First-principles data

r²SCAN+U gives Ta2Ti2ZnCu2O12 (space group Pnn2) a formation energy from the elements of -2.56 eV per atom.
r²SCAN+rVV10 gives AlGaGeSiAs2 (space group P63mc) a compression modulus of 78 GPa.
r²SCAN gives PtHfO4 (space group P2/m) a cell volume per atom of 13.6 Å³ per atom.
r²SCAN predicts that VTiC2 (space group Fd-3m) has a cell volume per atom of 9.5 Å³ per atom.
r²SCAN, of the electrons alone, at long wavelengths predicts that WHfLi2N4 (space group Pc) has an optical anisotropy Δn of 0.228 and an index of refraction of 2.500.
HSE06 gives OI-HfO2 a calculated electronic band gap of 5.97 eV. As measured, HfO2 (phase not stated) has a band gap of 5.8 eV (approximate).
r²SCAN+rVV10 gives Ta5BiO (space group P4/mmm) a formation energy from the elements of -0.22 eV per atom.
r²SCAN+U gives CuBO2 (space group I-42d) a shear modulus of 92 GPa and an elastic modulus of 242 GPa.
r²SCAN gives CsTiMoO4(AsO4) (space group P3) a compression modulus of 18 GPa.
r²SCAN+rVV10 predicts that a (20-1) slab of Sn2Zn2As3P (space group C2) (remark: may be polar) has a specific surface energy of 0.99 J/m^2.
r²SCAN gives W2Sn3O9 (space group P-1) a calculated direct gap E_g^dir of 2.86 eV.
r²SCAN+rVV10 predicts that CuAgSiTe3 (space group Cc) has a net spin moment of 0.00 μ_B/atom.
r²SCAN predicts that a (211) slab of IrMo3 (space group Pm-3n) has a specific surface energy of 2.96 J/m^2.
G0W0 from r²SCAN gives Chevrel-phase Mo6ThS8 (gap: G0W0, wavelength: 589, thickness: 100) a calculated target G0W0 bandgap for the scissors-shifted spectrum of 1.12 eV.
r²SCAN gives BeMg4Si10O25 (space group P2/c) a static dielectric constant ε_0 of 5.7.
r²SCAN+U gives CrLu2SbO7 (space group P4122) a mass per unit volume of 8.20 g/cm^3 and a formation energy ΔE_cp relative to the most competing phases of -20 meV atom⁻¹.
rev-vdW-DF2 gives AuBiS2 (space group P3m1) a formation energy from the elements of -0.12 eV per atom.
r²SCAN+rVV10 gives NdOF (space group F-43m) (remark: 4f moments left out) a net spin moment of 0.00 μ_B/atom.
r²SCAN+U predicts that MoAcO3 (space group Pnma) has a formation energy from the elements of -2.94 eV per atom.
r²SCAN predicts that AlScGe (space group Cmcm) has a ρ(300 K) for 8 nm × 8 nm wire from r2SCAN of 31.1 uOhm cm.
PBEsol, with HSE06's band energies gives ordered Mg0.75Hg0.25S (space group P-43m) a relative contribution of acoustic phonons to the resistivity for conduction electrons, to the nearest 5 per cent of 5 %, an electron momentum relaxation time of 29 fs, an electron mobility μ_e along the most favorable axis, from full electron–phonon matrix elements of 210 cm² V⁻¹ s⁻¹, an absolute value of the Seebeck coefficient S at n = 10¹⁸ cm⁻³ (n-type, same model) of 270 μV K⁻¹, an n-type density-of-states effective mass from HSE06 bands of 0.23 m_0 and a relative contribution of acoustic modes to the resistivity of holes, to the nearest 5% of 20 %.
r²SCAN, without spin-orbit coupling, averaged at 300 K predicts that BiSbS3 (space group C2/m) has a mean hole effective mass m_h* of 1.47 m_0.
LDA predicts that a (111) slab of Sn3Ac (space group Pm-3m) has a work function Φ of 3.69 eV.
r²SCAN gives Zn2MgO3 (space group P63mc) (temperature: 300, grain: 20) a κ_L along the highest-κ direction at 300 K (r2SCAN, BTE) of 39.74 W/(m K), a directionally averaged lattice thermal conductivity κ_l at 300 K for a monoisotopic composition (Peierls–Boltzmann equation, r2SCAN) of 37.92 W/(m K), a four-phonon scattering fraction for heat-carrying modes at 300 K from the Boltzmann transport equation with r2SCAN of 8.0 %, a κ-weighted median phonon MFP (r2SCAN, BTE, 300 K) of 86.7 nm, a lattice thermal conductivity along the a axis at 300 K from the Boltzmann transport equation with r2SCAN of 39.74 W/(m K) and a b-axis κ_l at T = 300 K obtained by solving the BTE with the r²SCAN functional of 39.74 W/(m K).
r²SCAN+D4 gives ZrLiTe2 (space group P-3m1) a lowest principal plasma energy of 1.95 eV, a principal plasma energy ratio ħω_p,mid/ħω_p,max of 1, a flat-surface solar absorptance of 64 %, a LSPR quality factor −ε′/ε″ (λ = 633 nm) of 0.00, a spectral reflectance at 633 nm of 36 % and a polarised reflectance contrast ΔR at 633 nm of 14 points.
r²SCAN gives Bi4Sc2In6Ga4O21 (space group Cm) a mass per unit volume of 7.13 g/cm^3 and a formation energy ΔE_cp relative to the most competing phases of 96 meV atom⁻¹.
r²SCAN predicts that MgZn3O4 (space group P63mc) has a shear modulus of 44 GPa and an elastic modulus of 120 GPa.
r²SCAN+U gives Ag2Ni3Mn3FePtAs2O24P4 (space group P1) a calculated direct gap E_g^dir of 2.09 eV.
HSE06 predicts that BePdSe2 (space group P-4m2) has a calculated electronic band gap of 1.05 eV.
PBEsol gives tetragonal SnO a formation energy from the elements of -1.32 eV per atom. Experimentally, it has a formation enthalpy of -1.48 eV/atom (single crystal, 298 K).
r²SCAN+rVV10 gives Mn2SrOTe2 (space group Pmmn) a formation energy from the elements of -1.52 eV per atom.
r²SCAN gives Al9Co3Nd2 (space group Cmcm) a compression modulus of 114 GPa.